Calculated properties

| formula | space group | system | method | remark | result |
|---|---|---|---|---|---|
| aqueous cleavage of the Sn-O bond of Sn(OH)3-OSn(OH)2CH3 (a cluster model of a tin-oxo resist) by HF2⁻ | - | with 3 extra explicit water molecules and 1 M etchant, route where the new group first attaches to the metal | LC-ωPBE-D3(BJ)/SMD//B3LYP-D4 | this method missed its lab check; includes the metal's uptake of water; the metal may hold too few waters; forms with a further bridge, which can be much lower, were left out | ΔG of the reactant complex vs. separated reactants (25 °C) -13.2 kJ mol⁻¹; ΔG‡(TS1) vs. separated reactants (Sn–F formation + H transfer, 25 °C) 3.0 kJ mol⁻¹; relative Gibbs energy ΔG of the intermediate (bond uncleaved, incoming non-water group bound to the metal, 25 °C, separated reactants as zero) -56.7 kJ mol⁻¹; G_rel(TS2) at 25 °C (Sn–O bond rupture, isolated reactants = 0) -17.6 kJ mol⁻¹; free energy of the product complex with respect to the isolated reactants at 25 °C -73.7 kJ mol⁻¹ |
| Nb | Im-3m | free-standing 0.65 nm diameter [100] nanowire, 6 atoms per repeat | DFT-r2SCAN | magnetic here, unlike the bulk, perhaps spuriously | average relaxation-induced bond strain with respect to the ideal as-cut geometry -4.6 %; maximum wire width measured from nucleus to nucleus 4.7 Å |
| bixbyite In₂O₃ | - | Li dopant on an In site, charge -1, spin 1/2, on the In site with 6 O at a mean 2.19 Å, about C1 symmetry, nucleus: In with 6 O at 2.13 to 2.26 Å, 2.26 Å from the atom with the most spin | DFT-HSE06 | this charge is never the stable one; the isotropic part lacks core polarization | Fermi contact hyperfine parameter a of ¹¹⁵In -67.6 MHz; anisotropic ¹¹⁵In hyperfine interaction constant b (A∥ = a + 2b) -2.40 MHz |
| substitutional I at the Mo site 3.1 Å below the Si-terminated (112) surface of tetragonal MoSi₂ | - | - | BEEF-vdW on rescaled rev-vdW-DF2 geometries | the same calculation in rev-vdW-DF2 missed its lab check on pure metals; metastable, as a structure with a displaced host atom lies over 1 eV lower | incorporation energy of I in place of Mo (I supplied by gaseous HI minus ½ H₂, displaced atom going to crystalline Mo) 6.96 eV |